DFT results

aqueous Ta-O scission with HF as the etching species (TaO(OH)2-OTaO(OH)2 cluster for Ta2O5), 3 further explicit waters, etchant at 1 mol/L, an alternative to the lowest path found, a path on which the metal first binds the new group by r2SCAN-D4/SMD//B3LYP-D4 (remark: this method missed its lab check; the metal has fewer neighbors than in many solids, so may react far more easily than its film; the metal may hold too few waters; ωB97M-V's barriers on metals are below measured ones; forms with a further bridge, which can be much lower, were left out) => effective activation Gibbs energy at 25 °C (maximum rise above the lowest preceding minimum, reactants included) 91.4 kJ mol⁻¹
SiH(OH)2-NHSiH3 + HF reaction in water (Si–N bond breaking, silicon nitride cluster model), 3 further explicit waters, etchant at 1 mol/L, an alternative to the lowest path found, associative path by r2SCAN-D4/SMD//B3LYP-D4 (remark: this method missed its lab check; ωB97M-V's Si-N barriers are far below those from measured etch rates) => effective activation Gibbs energy at 25 °C (maximum rise above the lowest preceding minimum, reactants included) 52.9 kJ mol⁻¹
the aqueous cleavage of the Ga-As bond of Ga(OH)2(H2O)-AsH2 (a cluster model of GaAs) by acid hydrolysis with H3O⁺, 1 further explicit water, etchant at 1 mol/L, hydrolysis by LC-ωPBE-D3(BJ)/SMD//B3LYP-D4 (remark: this method missed its lab check; the metal has fewer neighbors than in many solids, so may react far more easily than its film; the metal may hold too few waters; with so few waters the separated reactants lie too high, so the etchant seems too reactive; ωB97M-V's barriers on metals are below measured ones) => effective activation Gibbs energy at 25 °C (maximum rise above the lowest preceding minimum, reactants included) 54.4 kJ mol⁻¹, log₁₀(k_TST/s⁻¹) per bond (25 °C, [etchant] = 1 M) 3.3
hydrolytic cleavage of the germanium–sulfur bond of the GeS2 model compound GeH2(OH)-SGeH3 by H2O in an aqueous medium, 3 further explicit waters, in pure water, an alternative to the lowest path found, direct path with no adduct by LC-ωPBE-D3(BJ)/SMD//B3LYP-D4 (remark: this method missed its lab check) => effective activation Gibbs energy at 25 °C (maximum rise above the lowest preceding minimum, reactants included) 105.1 kJ mol⁻¹
aqueous cleavage of the Si-As bond of Si(OH)3-AsH2 (a cluster model of arsenic-doped silicon) by F⁻, 3 further explicit waters, etchant at 1 mol/L, associative path by ωB97M-V/SMD//B3LYP-D4 (remark: this method missed its lab check) => effective activation Gibbs energy at 25 °C (maximum rise above the lowest preceding minimum, reactants included) 38.8 kJ mol⁻¹, log₁₀(k_TST/s⁻¹) per bond (25 °C, [etchant] = 1 M) 6.0, log_10 of the per-bond second-order Eyring rate constant (M⁻¹ s⁻¹) at 25 °C in the dilute limit 6.0
aqueous H2O2 oxidation of the Si–H bond in the SiGe model cluster Si(GeH3)2(OH)–H, 3 further explicit waters, etchant at 1 mol/L, an alternative to the lowest path found, multistep oxidation by r2SCAN-D4/SMD//B3LYP-D4 (remark: this method missed its lab check) => effective activation Gibbs energy at 25 °C (maximum rise above the lowest preceding minimum, reactants included) 72.7 kJ mol⁻¹
silicon nitride wet-etch step in which water, aided by HF, cleaves the Si-N bond of the model cluster Si(OH)3-NH2 in aqueous solution, 3 further explicit waters, etchant at 1 mol/L, associative path by DLPNO-CCSD(T)/CBS//B3LYP-D4 plus ωB97M-V/SMD solvation (remark: this method missed its lab check; another path, with a much lower barrier, may be taken instead; ωB97M-V's Si-N barriers are far below those from measured etch rates) => effective activation Gibbs energy at 25 °C (maximum rise above the lowest preceding minimum, reactants included) 21.1 kJ mol⁻¹, log₁₀(k_TST/s⁻¹) per bond (25 °C, [etchant] = 1 M) 9.1
oxidation of the Ge–H bond in the germanium cluster model GeH(GeH3)2-H by HO2⁻ in water, 4 further explicit waters, etchant at 1 mol/L, one-step oxidation by r2SCAN-D4/SMD//B3LYP-D4 (remark: this method missed its lab check; B3LYP-D4 and ωB97M-V disagree, so the saddle may be misplaced; ωB97M-V's barriers for Ge and SiGe are far above those from measured etch rates) => effective activation Gibbs energy at 25 °C (maximum rise above the lowest preceding minimum, reactants included) 71.8 kJ mol⁻¹, log₁₀(k_TST/s⁻¹) per bond (25 °C, [etchant] = 1 M) 0.2
the aqueous cleavage of the Si-Sn bond of Si(OH)3-SnH3 (a cluster model of SiGeSn) by HF, 3 further explicit waters, etchant at 1 mol/L, associative path by ωB97M-V/SMD//B3LYP-D4 (remark: this method missed its lab check) => effective activation Gibbs energy at 25 °C (maximum rise above the lowest preceding minimum, reactants included) 52.9 kJ mol⁻¹, log₁₀(k_TST/s⁻¹) per bond (25 °C, [etchant] = 1 M) 3.5, log_10 of the per-bond second-order Eyring rate constant (M⁻¹ s⁻¹) at 25 °C in the dilute limit 3.5
reaction of the OH⁻ anion with SiF3–OSi(OH)2F (model compound for SiO2) that cleaves the Si–O linkage in water, 3 further explicit waters, etchant at 1 mol/L, an alternative to the lowest path found, associative path by r2SCAN-D4/SMD//B3LYP-D4 (remark: this method missed its lab check; the vibrations don't confirm a saddle) => effective activation Gibbs energy at 25 °C (maximum rise above the lowest preceding minimum, reactants included) 61.8 kJ mol⁻¹
the aqueous oxidation of the Ge-H bond of Ge(GeH3)F2-H (a cluster model of germanium) by HO2⁻, 3 further explicit waters, etchant at 1 mol/L, multistep oxidation by ωB97M-V/C-PCM//B3LYP-D4 (remark: this method missed its lab check; probably too high, as this functional overestimates saddles with a long O-O bond; ωB97M-V's barriers for Ge and SiGe are far above those from measured etch rates) => overall free-energy barrier ΔG‡ (25 °C, largest climb from the reactants or any earlier minimum, even an off-pathway one) 127.4 kJ mol⁻¹, log₁₀(k_TST/s⁻¹) per bond (25 °C, [etchant] = 1 M) -9.5
the aqueous cleavage of the Si-Ge bond of SiH(GeH3)2-GeH3 (a cluster model of SiGe) by water, 3 further explicit waters, in pure water, an alternative to the lowest path found, direct path with no adduct by r2SCAN-D4/SMD//B3LYP-D4 (remark: this method missed its lab check; rough, as a constrained structure stands in for a saddle; ωB97M-V's barriers for Ge and SiGe are far above those from measured etch rates) => effective activation Gibbs energy at 25 °C (maximum rise above the lowest preceding minimum, reactants included) 130.1 kJ mol⁻¹
aqueous Ge-O scission with H3PO4 as the etching species (Ge(OH)3-OGe(OH)3 cluster for GeO2), 3 further explicit waters, etchant at 1 mol/L, associative path by PBE0-D3(BJ)/SMD//B3LYP-D4 (remark: this method missed its lab check) => effective activation Gibbs energy at 25 °C (maximum rise above the lowest preceding minimum, reactants included) 33.7 kJ mol⁻¹, log₁₀(k_TST/s⁻¹) per bond (25 °C, [etchant] = 1 M) 6.9
aqueous-phase F⁻-induced B–O cleavage of the borosilicate glass model B(OH)F–OSi(OH)3, 3 further explicit waters, etchant at 1 mol/L, an alternative to the lowest path found, associative path by ωB97M-V/C-PCM//B3LYP-D4 (remark: this method missed its lab check) => effective activation Gibbs energy at 25 °C (maximum rise above the lowest preceding minimum, reactants included) 106.2 kJ mol⁻¹
aqueous Ga-O scission with H3PO4 as the etching species (Ga(OH)2(H2O)-OGa(OH)2(H2O) cluster for Ga2O3), 3 further explicit waters, etchant at 1 mol/L, a path on which the metal first binds the new group by PBE0-D3(BJ)/SMD//B3LYP-D4 (remark: this method missed its lab check; the metal has fewer neighbors than in many solids, so may react far more easily than its film; the metal may hold too few waters; ωB97M-V's barriers on metals are below measured ones; forms with a further bridge, which can be much lower, were left out) => effective activation Gibbs energy at 25 °C (maximum rise above the lowest preceding minimum, reactants included) 27.9 kJ mol⁻¹, log₁₀(k_TST/s⁻¹) per bond (25 °C, [etchant] = 1 M) 7.9
the aqueous cleavage of the Sn-O bond of Sn(OH)3-OSn(OH)3 (a cluster model of SnO2) by two HF, 3 further explicit waters, etchant at 1 mol/L, its parts already together, an alternative to the lowest path found, a path on which the metal first binds the new group by LC-ωPBE-D3(BJ)/SMD//B3LYP-D4 (remark: this method missed its lab check; the metal has fewer neighbors than in many solids, so may react far more easily than its film; the metal may hold too few waters; ωB97M-V's barriers on metals are below measured ones; forms with a further bridge, which can be much lower, were left out) => effective activation Gibbs energy at 25 °C (maximum rise above the lowest preceding minimum, reactants included) 71.2 kJ mol⁻¹
HCl-induced Si–O bond scission in Si(CH3)(OH)2–OSiH3 (low-k OSG cluster model) in water, 3 further explicit waters, etchant at 1 mol/L, its parts already together, associative path by ωB97M-V/SMD//B3LYP-D4 (remark: this method missed its lab check) => effective activation Gibbs energy at 25 °C (maximum rise above the lowest preceding minimum, reactants included) 83.5 kJ mol⁻¹, log10(k_Eyring/s⁻¹) per bond at 25 °C with 1 mol/L pre-associated etchant -1.8
aqueous oxidation of the Si-C bond of Si(OH)3-CH3 (a cluster model of a low-k organosilicate) by H2O2 with F⁻, 3 further explicit waters, etchant at 1 mol/L, its parts already together, multistep oxidation by LC-ωPBE-D3(BJ)/SMD//B3LYP-D4 (remark: this method missed its lab check) => effective activation Gibbs energy at 25 °C (maximum rise above the lowest preceding minimum, reactants included) 192.0 kJ mol⁻¹, log10(k_Eyring/s⁻¹) per bond at 25 °C with 1 mol/L pre-associated etchant -20.8
the aqueous cleavage of the Si-O bond of Si(OH)2F-OSiH3 (a cluster model of SiO2) by water, 3 further explicit waters, in pure water, associative path by ωB97M-V/SMD//B3LYP-D4 (remark: this method missed its lab check) => effective activation Gibbs energy at 25 °C (maximum rise above the lowest preceding minimum, reactants included) 51.7 kJ mol⁻¹, log10 of the Eyring rate constant per bond (s⁻¹) in pure water at 25 °C 3.7
the aqueous cleavage of the Si-C bond of Si(NH2)3-CH2SiH3 (a cluster model of SiCN) by acid hydrolysis with H3O⁺, 3 further explicit waters, etchant at 1 mol/L, associative path by LC-ωPBE-D3(BJ)/SMD//B3LYP-D4 (remark: this method missed its lab check; probably overstates the barrier, as another protonated group would leave first) => effective activation Gibbs energy at 25 °C (maximum rise above the lowest preceding minimum, reactants included) 146.9 kJ mol⁻¹, log₁₀(k_TST/s⁻¹) per bond (25 °C, [etchant] = 1 M) -12.9
the aqueous cleavage of the Si-O bond of Si(OSiH3)(OH)2-OH (a cluster model of SiO2) by HF, 3 further explicit waters, etchant at 1 mol/L, an alternative to the lowest path found, associative path by r2SCAN-D4/SMD//B3LYP-D4 (remark: this method missed its lab check) => effective activation Gibbs energy at 25 °C (maximum rise above the lowest preceding minimum, reactants included) 56.3 kJ mol⁻¹
the aqueous cleavage of the Ge-H bond of Ge(GeH3)2(OH)-H (a cluster model of germanium) by OH⁻, 3 further explicit waters, etchant at 1 mol/L, associative path by ωB97M-V/C-PCM//B3LYP-D4 (remark: this method missed its lab check; rough, as its top isn't a saddle; ωB97M-V's barriers for Ge and SiGe are far above those from measured etch rates) => effective activation Gibbs energy at 25 °C (maximum rise above the lowest preceding minimum, reactants included) 93.9 kJ mol⁻¹, log₁₀(k_TST/s⁻¹) per bond (25 °C, [etchant] = 1 M) -3.7
aqueous Ge-O scission with H2SO4 as the etching species (Ge(OH)3-OGe(OH)3 cluster for GeO2), 3 further explicit waters, etchant at 1 mol/L, its parts already together, associative path by ωB97M-V/SMD//B3LYP-D4 (remark: this method missed its lab check) => effective activation Gibbs energy at 25 °C (maximum rise above the lowest preceding minimum, reactants included) 34.0 kJ mol⁻¹, log10(k_Eyring/s⁻¹) per bond at 25 °C with 1 mol/L pre-associated etchant 6.8
aqueous cleavage of the Hf-N bond of Hf(NH2)3-NHHf(NH2)3 (a cluster model of a nitrogen-rich nitride of Hf) by acid hydrolysis with H3O⁺, 3 further explicit waters, etchant at 1 mol/L, hydrolysis by r2SCAN-D4/SMD//B3LYP-D4 (remark: this method missed its lab check; the metal has fewer neighbors than in many solids, so may react far more easily than its film; the metal may hold too few waters; ωB97M-V's barriers on metals are below measured ones; forms with a further bridge, which can be much lower, were left out) => effective activation Gibbs energy at 25 °C (maximum rise above the lowest preceding minimum, reactants included) 30.6 kJ mol⁻¹, log₁₀(k_TST/s⁻¹) per bond (25 °C, [etchant] = 1 M) 7.4
reaction of the H2PO4⁻ anion with Ga(OH)2(H2O)–NHGa(OH)2(H2O) (model compound for GaN) that cleaves the Ga–N linkage in water, 3 further explicit waters, etchant at 1 mol/L, a path on which the metal first binds the new group by PBE0-D3(BJ)/SMD//B3LYP-D4 (remark: this method missed its lab check; the metal has fewer neighbors than in many solids, so may react far more easily than its film; the metal may hold too few waters; ωB97M-V's barriers on metals are below measured ones; forms with a further bridge, which can be much lower, were left out) => effective activation Gibbs energy at 25 °C (maximum rise above the lowest preceding minimum, reactants included) 61.9 kJ mol⁻¹, log₁₀(k_TST/s⁻¹) per bond (25 °C, [etchant] = 1 M) 2.0
hydrolytic cleavage of the boron–oxygen bond of the B2O3 model compound B(OH)2-OB(OH)2 by H2O in an aqueous medium, 3 further explicit waters, in pure water, an alternative to the lowest path found, associative path by PBE0-D3(BJ)/SMD//B3LYP-D4 (remark: this method missed its lab check) => effective activation Gibbs energy at 25 °C (maximum rise above the lowest preceding minimum, reactants included) 43.6 kJ mol⁻¹
hydrolytic cleavage of the germanium–silicon bond of the SiGe model compound Ge(OH)2F-SiH3 by H2O in an aqueous medium, 3 further explicit waters, in pure water, an alternative to the lowest path found, associative path by r2SCAN-D4/SMD//B3LYP-D4 (remark: this method missed its lab check; the vibrations don't confirm a saddle; ωB97M-V's barriers for Ge and SiGe are far above those from measured etch rates) => effective activation Gibbs energy at 25 °C (maximum rise above the lowest preceding minimum, reactants included) 172.9 kJ mol⁻¹
oxidative attack of H2O2 together with HF on the Si–Si bond of the silicon model cluster SiH(SiH3)2-SiH3 in water, 3 further explicit waters, etchant at 1 mol/L, its parts already together, multistep oxidation by LC-ωPBE-D3(BJ)/SMD//B3LYP-D4 (remark: this method missed its lab check) => effective activation Gibbs energy at 25 °C (maximum rise above the lowest preceding minimum, reactants included) 141.6 kJ mol⁻¹, log10(k_Eyring/s⁻¹) per bond at 25 °C with 1 mol/L pre-associated etchant -12.0
aqueous oxidation of the Ge-Ge bond of Ge(SiH3)2(OH)-GeH3 (a cluster model of SiGe) by HO2⁻, 3 further explicit waters, etchant at 1 mol/L, an alternative to the lowest path found, multistep oxidation by r2SCAN-D4/SMD//B3LYP-D4 (remark: this method missed its lab check; ωB97M-V's barriers for Ge and SiGe are far above those from measured etch rates) => effective activation Gibbs energy at 25 °C (maximum rise above the lowest preceding minimum, reactants included) 39.2 kJ mol⁻¹
water-mediated B–F bond cleavage in aqueous [B(OH)2F–F]⁻, 3 further explicit waters, in pure water, dissociative path by ωB97M-V/C-PCM//B3LYP-D4 (remark: this method missed its lab check) => effective activation Gibbs energy at 25 °C (maximum rise above the lowest preceding minimum, reactants included) 52.7 kJ mol⁻¹, log10 of the Eyring rate constant per bond (s⁻¹) in pure water at 25 °C 3.6
hydrolytic cleavage of the silicon–germanium bond of the SiGe model compound SiH2F-GeH3 by H2O in an aqueous medium, 3 further explicit waters, in pure water, associative path by ωB97M-V/SMD//B3LYP-D4 (remark: this method missed its lab check; ωB97M-V's barriers for Ge and SiGe are far above those from measured etch rates) => effective activation Gibbs energy at 25 °C (maximum rise above the lowest preceding minimum, reactants included) 70.1 kJ mol⁻¹, log10 of the Eyring rate constant per bond (s⁻¹) in pure water at 25 °C 0.5
cleavage of the Ge–H bond in the germanium cluster model GeH(GeH3)2–H by HF in aqueous solution, no further explicit waters, etchant at 1 mol/L, direct path with no adduct by ωB97M-V/SMD//B3LYP-D4 (remark: this method missed its lab check; ωB97M-V's barriers for Ge and SiGe are far above those from measured etch rates) => effective activation Gibbs energy at 25 °C (maximum rise above the lowest preceding minimum, reactants included) 169.2 kJ mol⁻¹, log₁₀(k_TST/s⁻¹) per bond (25 °C, [etchant] = 1 M) -16.9, log_10 of the per-bond second-order Eyring rate constant (M⁻¹ s⁻¹) at 25 °C in the dilute limit -16.9